Relaxed structures from a DFT study of these cases:
- the reaction Al* + CO(g) → Al(CO)* at a top Al atom (originally bonded to 6 F) on α-AlF3(01-12) at its sixfold site
- the reaction Al(CO)* + 3 F* → Al vacancy + AlF3(CO)(g) at a top Al atom (originally bonded to 6 F) on α-AlF3(01-12) at its sixfold site
- the reaction Al* + 3 F* → Al vacancy + AlF3(g) at a top Al atom (originally bonded to 6 F) on α-AlF3(01-12) at its sixfold site
- the reaction Al* + 3 F* + CO(g) → Al vacancy + AlF3(CO)(g) at a top Al atom (originally bonded to 6 F) on α-AlF3(01-12) at its sixfold site
- the vacancy left by removing a top Al atom (originally bonded to 6 F) and 3 F on α-AlF3(01-12) at its sixfold site
- the etch reaction AlF3(s) + CO(g) → AlF3(CO)(g) of bulk AlF3 (R-3c)
- a top Al atom (originally bonded to 6 F) carrying 1 CO on α-AlF3(01-12) at its sixfold site

They can include metastable forms and reference structures, such as a clean host or a free molecule. Learned potentials proposed many of the starting structures, and made any amorphous part.

A slab (Al48CF144O), relaxed in r2SCAN+rVV10 with the first 56 atoms held:
194
Lattice="13.872 0 0 0.5614 13.8607 0 0 0 30" pbc="T T F"
F 6.68 0.451 6
F 13.616 0.451 6.001
F 3.353 3.916 6
F 10.285 3.914 6.001
F 6.958 7.379 6.001
F 13.898 7.383 6
F 3.633 10.847 6
F 10.57 10.849 6
F 1.965 0.369 7.363
F 8.901 0.369 7.363
F 3.991 1.794 7.396
F 10.927 1.794 7.397
F 5.574 3.834 7.363
F 12.509 3.834 7.362
F 0.663 5.26 7.395
F 7.6 5.259 7.396
F 2.246 7.3 7.363
F 9.181 7.299 7.362
F 4.272 8.725 7.396
F 11.207 8.725 7.395
F 5.854 10.765 7.363
F 12.791 10.765 7.363
F 0.944 12.19 7.396
F 7.88 12.19 7.396
Al 0.153 0.141 7.579
Al 7.089 0.141 7.579
Al 3.762 3.606 7.579
Al 10.697 3.606 7.58
Al 0.434 7.072 7.579
Al 7.37 7.071 7.579
Al 4.042 10.536 7.579
Al 10.978 10.537 7.579
Al 3.605 0.18 7.966
Al 10.541 0.18 7.967
Al 0.277 3.646 7.966
Al 7.214 3.645 7.967
Al 3.886 7.111 7.966
Al 10.822 7.111 7.965
Al 0.559 10.576 7.966
Al 7.494 10.576 7.966
F 6.93 1.913 8.076
F 13.866 1.913 8.076
F 2.002 3.298 8.083
F 8.938 3.297 8.086
F 3.603 5.378 8.076
F 10.539 5.378 8.075
F 5.611 6.763 8.085
F 12.546 6.763 8.082
F 7.211 8.843 8.075
F 14.147 8.843 8.077
F 2.283 10.227 8.084
F 9.219 10.228 8.083
F 3.883 12.308 8.076
F 10.819 12.308 8.077
F 5.891 13.693 8.084
F 12.827 13.693 8.084
F 4.137 3.344 9.426
F 11.082 3.335 9.422
F 0.808 6.807 9.425
F 7.748 6.801 9.417
F 4.414 10.272 9.424
F 11.363 10.258 9.416
F 1.103 13.735 9.419
F 8.01 13.762 9.469
F 3.313 0.603 9.622
F 10.221 0.627 9.601
F 6.903 4.048 9.62
F 13.833 4.071 9.614
F 3.566 7.533 9.615
F 10.51 7.532 9.615
F 7.179 10.993 9.613
F 14.114 11.002 9.615
F 12.405 0.606 10.834
F 11.513 12.407 10.845
F 0.668 2.021 10.889
F 2.125 4.07 10.875
F 9.071 4.054 10.871
F 4.268 5.485 10.888
F 11.207 5.475 10.893
F 5.73 7.531 10.872
F 12.669 7.526 10.88
F 7.883 8.937 10.86
F 0.941 8.952 10.888
F 2.403 10.997 10.882
F 9.352 10.983 10.864
F 4.553 12.414 10.891
F 5.467 0.603 10.956
F 7.611 2.009 10.953
Al 0.278 0.28 11.133
Al 3.879 3.744 11.145
Al 10.815 3.735 11.134
Al 0.55 7.211 11.141
Al 7.483 7.207 11.132
Al 4.162 10.675 11.142
Al 11.096 10.671 11.126
Al 7.219 0.268 11.247
Al 10.691 0.274 11.299
Al 0.416 3.751 11.348
Al 10.954 7.209 11.35
Al 7.633 10.664 11.348
Al 3.75 0.284 11.368
Al 7.35 3.742 11.358
Al 4.02 7.215 11.352
Al 0.693 10.682 11.351
F 3.482 2.05 11.616
F 10.453 2.03 11.623
F 5.592 3.431 11.621
F 12.535 3.423 11.612
F 7.097 5.512 11.591
F 14.034 5.512 11.618
F 2.263 6.891 11.614
F 9.204 6.886 11.609
F 3.764 8.976 11.611
F 10.714 8.974 11.618
F 5.874 10.339 11.606
F 12.811 10.356 11.614
F 7.388 12.41 11.622
F 14.311 12.447 11.613
F 2.545 13.823 11.612
F 9.532 13.784 11.607
F 13.811 0.744 12.882
F 3.551 4.211 12.88
F 10.504 4.168 12.885
F 7.175 7.666 12.867
F 14.11 7.679 12.879
F 3.837 11.134 12.877
F 10.794 11.167 12.862
F 11.198 0.002 13.007
F 6.987 0.657 12.989
F 8.041 10.339 13.048
F 4.097 0.011 13.086
F 0.8 3.478 13.072
F 7.764 3.545 13.065
F 4.402 6.948 13.073
F 11.346 6.922 13.067
F 1.059 10.42 13.081
F 9.175 0.723 14.217
F 8.188 12.475 14.302
F 2.102 0.63 14.427
F 4.249 2.163 14.434
F 12.647 4.102 14.382
F 5.704 4.153 14.404
F 0.922 5.618 14.419
F 7.879 5.63 14.427
F 2.386 7.575 14.424
F 9.337 7.574 14.404
F 4.529 9.081 14.425
F 11.485 9.073 14.355
F 6.001 11.028 14.366
F 1.157 12.555 14.425
Al 0.373 0.429 14.526
Al 3.971 3.893 14.529
Al 10.908 3.919 14.537
Al 0.649 7.358 14.527
Al 7.585 7.36 14.519
Al 4.266 10.822 14.525
Al 11.182 10.799 14.502
F 12.918 11.038 14.458
F 11.216 2.15 14.629
Al 10.807 0.369 14.733
Al 7.406 0.36 14.78
Al 3.909 0.398 14.93
Al 0.546 3.875 14.902
Al 7.462 3.875 14.9
Al 4.157 7.336 14.919
Al 11.093 7.35 14.898
Al 0.829 10.796 14.926
Al 7.768 10.817 14.88
F 7.162 2.131 15.025
F 5.66 0.081 15.09
F 0.222 2.069 15.13
F 2.333 3.574 15.108
F 9.299 3.579 15.126
F 3.828 5.54 15.134
F 5.955 7.034 15.094
F 12.892 7.036 15.094
F 0.516 9.003 15.141
F 7.468 8.999 15.112
F 2.622 10.503 15.091
F 9.589 10.483 15.115
F 4.127 12.453 15.144
F 11.062 12.49 15.095
F 12.571 0.13 15.151
F 10.799 5.551 15.15
F 8.071 0.129 16.33
F 3.546 0.823 16.497
F 0.194 4.266 16.481
F 7.199 4.303 16.488
F 3.855 7.746 16.502
F 10.822 7.802 16.474
F 0.53 11.227 16.506
F 7.444 11.18 16.465
C 10.311 0.694 16.809
O 10.216 0.883 17.907
